DFT results

[DFT-r2SCAN] TlInP2S7 in C2, germanium substitutional on phosphorus (GeP), 1 of 6 replaced (remark: doubtful: it includes the strain energy of another functional's geometry): substitution energy = 1.07 eV
[DFT-PBEsol] ordered Sn0.25Ge0.75 in Pmn2_1, arsenic substitutional on tin (AsSn) (site 1 of 2), 1 of 8 replaced: substitution energy = 0.25 eV
[SevenNet-0 (machine-learned potential)] HAlO2 in Pa-3, P substituting for O, 1 in 16: substitution energy = 7.41 eV
[PET-OMat-S (machine-learned potential)] WMo3Se2Te6 in P3m1, Sc substituting for W, 1 in 4 (remark: doubtful: it includes the strain energy of another functional's geometry): substitution energy = -1.18 eV
[PBE+D3] InGaP2 in Pm, Sn substituting for P (site 4 of 6), 1 in 12 (remark: doubtful: it includes the strain energy of another functional's geometry): substitution energy = 1.96 eV
[TPSS] ThSc3As4 in Pm-3m, Ta substituting for Th, 1 in 4 (remark: doubtful: it includes the strain energy of another functional's geometry): substitution energy = 1.61 eV
[DFT-PBEsol] Si8C5Ge3 in P-4, arsenic substitutional on germanium (AsGe) (site 1 of 2), 1 of 6 replaced: substitution energy = -0.22 eV
[DFT-r2SCAN] δ-hafnium nitride, carbon substitutional on nitrogen (CN), 1 of 16 replaced (remark: doubtful): substitution energy = 0.92 eV
[DFT (LDA)] ordered Ga0.25Al0.75P0.25Sb0.5As0.25 in Pm, tellurium substitutional on antimony (TeSb) (next to 4 Al), 1 of 8 replaced (remark: doubtful: it includes the strain energy of another functional's geometry): substitution energy = 0.18 eV
[DFT-PBEsol] TaNbC in P3m1, tungsten substitutional on niobium (WNb), 1 of 9 replaced: substitution energy = 0.56 eV
[PW91] TaPtS3Se in P3m1, chlorine substitutional on sulfur (ClS) (site 2 of 3), 1 of 12 replaced (remark: doubtful: it includes the strain energy of another functional's geometry): substitution energy = 0.64 eV
[DFT (LDA)] KSbSe2 in P2/c, Br substituting for Se (site 2 of 2), 1 in 16 (remark: doubtful: it includes the strain energy of another functional's geometry): substitution energy = -0.98 eV
[MACE-MPA-0 (machine-learned potential)] molybdenum mononitride (MoN) in P6_3/mmc, manganese substitutional on molybdenum (MnMo) (site 1 of 2), 1 of 16 replaced: substitution energy = 0.11 eV
[PBE+D3(BJ)] Pt3Se4Te2 in P3m1, As substituting for Te (site 1 of 2), 1 in 8: substitution energy = 0.10 eV
[rev-vdW-DF2] NbMo3Se8 in Pmm2, Cl substituting for Se (site 3 of 4), 1 in 16: substitution energy = 0.12 eV
[PET-OMAD-S (machine-learned potential)] Mo2SSeTe2 in P3m1, Bi substituting for Te (site 1 of 2), 1 in 8 (remark: doubtful: it includes the strain energy of another functional's geometry): substitution energy = 0.79 eV